Crystal  Space group  Case  Method  Remark  Result
molybdenite (MoS$_2$)  P6$_3$/mmc  $\mathrm{N_{S}}$-$\mathrm{P_{S}}$, 2H polytype, at the measured lattice, charge 0, atom: P with 1 N at 2.02 Å and 3 Mo at 2.42 Å, part of the defect  PBEsol ΔSCF on r2SCAN geometries  such values missed their lab check, which had only other elements  P 2p core-level binding energy shift relative to substitutional P on the S site in charge state -1 1.63 eV
InP  -  $\mathrm{v_{In}}$, charge -3, atom: P with 3 In at 2.53 Å, 2.2 Å from the defect  PBEsol ΔSCF on r2SCAN geometries  such values missed their lab check, which had only other elements; one k-point can split like atoms by about 0.3 eV  P 2p core-level shift relative to the perfect crystal -1.12 eV